ThCr2Si2-type TbFe2Ge2 [I4/mmm], (100) surface, 5.9 Å film | HSEsol | net magnetization: 2.19 μB/atom
Mn6Nb3TaTi2 [I4mm] | GAM (remark: doubtful) | net magnetization: 0.12 μB/atom